Formula, Case, Functional, Remark, Result
amorphous In-Ga oxide (In:Ga = 1:5), "O atom (neighbours Ga at 1.83 Å (which has 4 O), Ga at 1.90 Å (4 O), Ga at 2.01 Å (4 O); 2.27 Å from the defect) at an O vacancy holding one H (charge +1; as H on metal; the missing O was bonded to 3 Ga; nearest metals Ga at 1.8 Å, Ga at 1.8 Å, Ga at 2.2 Å, Ga at 3.5 Å and Ga at 3.9 Å)", LAK on r²SCAN geometries, such values missed their lab check; a learned potential made the glass, ¹⁷O NMR quadrupolar coupling parameter C_Q 5.07 MHz; asymmetry parameter of the nuclear quadrupole interaction 0.65
aqueous cleavage of the Si-O bond of Si(OH)3-OB(OH)3⁻ (a cluster model of borosilicate glass) by water (helped by H3PO4), "microsolvated by 3 extra waters, 1 mol/L etchant, associative route", ωB97M-V/C-PCM//B3LYP-D4, this method missed its lab check; the change with temperature is unreliable, log10 of the pseudo-first-order Eyring rate constant per bond in s⁻¹ at 80 °C and 1 mol/L etchant -0.2; log10 of the pseudo-first-order Eyring rate constant per bond in s⁻¹ at 160 °C and 1 mol/L etchant 2.0
"aqueous cleavage of the Si-C bond of Si(OH)3-C≡CH (a cluster model of a low-k film, as made or after a plasma) by HF", "microsolvated by 3 extra waters, 1 mol/L etchant, associative route", DLPNO-CCSD(T)/CBS//B3LYP-D4 plus ωB97M-V/SMD solvation, this method missed its lab check; the change with temperature is unreliable, log10 of the pseudo-first-order Eyring rate constant per bond in s⁻¹ at 80 °C and 1 mol/L etchant -2.3
MnCl(CO)₃⁻(g) → Mn(CO)₃⁻(g) + Cl(g), -, ωB97M-V//ωB97X-D3(BJ), not checked against measurements; the double hybrid and the other functionals disagree; a ground state's spin is unsure; spin-contaminated, E_diss at 0 K 4.98 eV